Calculated properties

[r2SCAN+rVV10] α-cristobalite SiO2(101) surface with 4.9 single silanol groups per nm², band of the Si-O stretch of OH bonded to Si (mixed with the bend of OH bonded to Si; motion of the slab's own bonds; the higher in wavenumber of 2 such; 2 modes per cell) at the reacting site after the step O-Ru(C5H5)* + H2O + H2O → O-Ru(OH)* + CpH + H2O (earlier: RuCp2 binds at O-H and loses Cp as CpH), computational cell 1.6 nm² in area (remark: such values missed their lab check in r2SCAN+rVV10; the product may have lower forms): intensity-weighted mean harmonic frequency = 943 cm^-1, harmonic frequency of the deuterated isotopologue (D replacing H) = 939 cm^-1
[DFT (r2SCAN)] 4H-SiC (P6_3mc, No. 186), defect pair of substitutional Be on the Si site and substitutional S on the C site, 4H polytype, 0 charge state, at the C site with 4 Si neighbors at 1.89 Å and the Si site with 4 C neighbors at 1.89–1.90 Å (remark: such values missed their lab check): ΔEB(C 1s) relative to the perfect crystal (initial state, mean of 3 atoms 2.3 Å from the defect centre) = -0.87 eV
[r2SCAN ΔSCF] metal-insulator-metal stack (amorphous SiO2, TaN(001) electrodes, O excess of 4.0 atoms/nm²), O atom (bonded to 1 Si at 1.64 Å and 1 Ta at 1.91 Å with an angle of 134°; 2.5 Å from the defect's centre; 2.0 Å into the amorphous SiO2 from the electrode's outer plane) at an O vacancy (3.9 Å into the amorphous SiO2 from the electrode's outer plane) in a stack (remark: atoms' shifts narrowly missed their lab check; one small model of the interface; the shift's zero is unsure by a few tenths of an eV): ΔBE(O 1s) vs. the defect-free a-SiO2 average at 3–5.5 Å from the metal = -1.38 eV
[hybrid DFT (HSE06)] alpha-Al2O3 (R-3c), interstitial W, net spin 1 μB at charge -1 and 0 μB at charge -2 (remark: one charge is never the lowest (negative U); such values missed their lab check): Franck–Condon shift dFC in charge state -1, from the geometry of charge state -2 = 1.09 eV, Huang–Rhys S of the final charge state -1 after a vertical transition at the geometry of charge state -2 = 15, effective phonon energy ħΩ in charge state -1, along the -1/-2 configuration coordinate = 60 meV, Franck–Condon shift dFC in charge state -2, from the geometry of charge state -1 = 1.06 eV, Huang–Rhys S of the final charge state -2 after a vertical transition at the geometry of charge state -1 = 15, effective phonon energy ħΩ in charge state -2, along the -1/-2 configuration coordinate = 58 meV
[PBEsol on HSE06 geometries] monoclinic HfO2, defect pair of substitutional Nb on the Hf site and substitutional Zr on the Hf site, charge 0, spin 1/2, about C1 symmetry, nucleus: Zr with 7 O at 2.04 to 2.27 Å, part of the defect, 3.92 Å from the atom with the most spin (remark: hardly checked against measurements for such a metal; the isotropic part is numerically unsure by about 3 MHz; the isotropic part lacks core polarization): ⁹¹Zr isotropic hyperfine coupling constant = 0.70 MHz
[HISS] diamond-cubic Ge (Fd-3m), Bi on Ge's site next to S on Ge's site, net spin 1 μB at charge 0 and 0 μB at charge -1 (remark: it has rearranged away from the named sites; one charge is never the lowest (negative U); from an extrapolated curve; such values missed their lab check): Franck–Condon shift dFC in charge state -1, from the geometry of charge state 0 = 0.32 eV, Huang–Rhys S of the final charge state -1 after a vertical transition at the geometry of charge state 0 = 26
[r2SCAN+rVV10 on r2SCAN geometries] Mo (Im-3m, No. 229), cleavage fracture on a (100) plane decorated with In_Mo substitutional defects, Γ_In = 2.52 nm⁻² (1 per 4 primitive 2D cells), cell charge q = 0, cleaved between atomic planes spaced by 1.58 Å (remark: not checked against measurements; r2SCAN probably overstates the clean faces' magnetism): change in unrelaxed cleavage energy per In atom with respect to the pristine crystal = -2.86 eV, ideal cleavage strength (rigid separation, estimated at the opening where the r2SCAN stress peaks) = 38.9 GPa, peak traction change Δσ_max/σ_max,0 relative to the pure crystal (estimated at the r²SCAN peak opening) = -12.8 %
[DFT (r2SCAN)] AlN (P6_3mc, No. 186), brittle cleavage parallel to the (0001) crystallographic plane, wurtzite phase, 1.90 Å gap between atomic planes at the cut, one surface ending in Al, the other in N: areal density of broken bonds = 12.0 per nm², P-wave modulus perpendicular to the plane = 386 GPa
[r2SCAN ΔSCF on r2SCAN+rVV10 geometries] pristine (001) facet of C54-type TiSi2, N atom (bonded to 2 C and Hf, and to Ti of the surface; one of 2 alike) of intact adsorbed Hf(NEtMe)4, surface coverage 0.64 nm⁻² (remark: not checked against measurements; the thin slab distorts; the surface is metastable, as it has a lower form): core-level N 1s binding-energy shift (relative to N bonded to 2 C and Hf in gaseous Hf(NEtMe)4, after adding the adsorbate-free surface's work function) = -0.68 eV, initial-state part of the N 1s shift (relative to N bonded to 2 C and Hf in gaseous Hf(NEtMe)4, after adding the adsorbate-free surface's work function) = 1.31 eV, final-state (screening) part of the N 1s shift (relative to N bonded to 2 C and Hf in gaseous Hf(NEtMe)4, after adding the adsorbate-free surface's work function) = -1.99 eV
[LC-ωPBE-D3(BJ)/SMD//B3LYP-D4] tin-oxo resist model compound Sn(OH)3-OSn(OH)2CH3 undergoing Sn–O cleavage by H3PO4 in aqueous medium, pathway with the entering group first bound to the metal, at 1 M etchant with 3 more explicit waters (remark: this method missed its lab check; rough, as its top isn't a saddle; the metal has fewer neighbors than in many solids, so may react far more easily than its film; the metal may hold too few waters; ωB97M-V's barriers on metals are below measured ones; forms with a further bridge, which can be much lower, were left out): Δ‡G at 25 °C (greatest increase from the reactants or any preceding local minimum) = 43.2 kJ mol⁻¹, log10 of the Eyring rate constant per bond (s⁻¹) at 25 °C and 1 M etchant = 5.2
[DFT (r2SCAN)] Mn interstitial in carbon-doped oxide (SiCOH) with CH3:Si = 2:3, q = +2, average of the lowest-energy sites of the cells (remark: the glass is a bond-switching model): net Bader charge of Mn = 1.57 e, total magnetic moment = 5 Bohr magnetons
[rev-vdW-DF2] β-Si3N4(0001) (NH2: 6.0 nm⁻², NH: 6.0 nm⁻²), band of the Si-N stretch of NH2 bonded to Si (mixed with the rock of NH2 bonded to Si; one mode per cell) at the reacting site after the step N-MoCl4* + NH3 → N-MoCl3(NH2)* + HCl (earlier: MoCl5 binds at N-H and loses Cl as HCl; one surface proton had also moved), computational cell 1.5 nm² in area (remark: such values missed their lab check in r2SCAN+rVV10; the product may have lower forms): harmonic frequency = 876 cm^-1